{"compound": "monoclinic O₂Zr", "system": "nearest-neighbor Hᵢ–Y_Zr pair, charge -1, spin 1/2, about C1 symmetry, nucleus: Zr with 7 O at 2.05 to 2.29 Å, 5.7 Å from the atom with the most spin", "method": "HSE06", "remark": "hardly checked against measurements for such a metal; this charge is never the stable one; the orbital term is left out, and may be large; the isotropic part lacks core polarization", "⁹¹Zr anisotropic hyperfine coupling constant b (A∥ = a + 2b) [MHz]": 0.39}